According to DFT (PBEsol), the tetragonal CaRhSb₂ (100) surface (P4/nmm, #129) (6.5 Å film) has a surface energy of 0.93 J/m². At the HSEsol level, the tetragonal Al₂TeSe₄ (100) surface (I4/m, #87) (11.2 Å film) shows a calculated smallest direct gap of 2.039 eV. According to DFT-LDA, the orthorhombic Tl₃Cd₂I₇ (010) surface (Pbam, #55) (14.7 Å film) has an ionization potential of 5.83 eV. At the HSE06 hybrid DFT level, tetragonal Pt₁₀CdSbSi₂ (I4/mmm, #139) shows a volume of 15.8 Å³ per atom.